{"formula": "tetragonal Li2Cu", "sg": "I4/mmm", "xc": "r2SCAN+D3(BJ)", "density of states within about 0.2 eV of the Fermi energy [states/eV per atom]": 0.345, "average v_F [10⁵ m/s]": 7.462}
{"formula": "trigonal Sc3C2", "sg": "P-3m1", "case": "at p = 10 GPa", "xc": "MACE-MPA-0 (machine-learned potential)", "remark": "doubtful: it relaxed to a cell whose proportions differ from the given one's by over 8%; without LO-TO splitting", "highest-frequency Γ mode without LO–TO splitting [cm-1]": 566}
{"formula": "Cs2NaRhCl6", "sg": "Fm-3m", "xc": "r2SCAN", "electron effective mass [m_0]": 0.81}
{"formula": "PtAg3", "sg": "Pm-3m", "xc": "PET-OMAD-S (machine-learned potential)", "remark": "without LO-TO splitting", "highest-frequency Γ mode without LO–TO splitting [cm-1]": 188}